Calculated properties

We ran DFT (r2SCAN) on the Y6PdZn5 (001) surface in Immm, no. 71 (outermost layer Y2Zn2, subsurface Y2PdZn) and found that its E_vac − EF is 3.59 eV.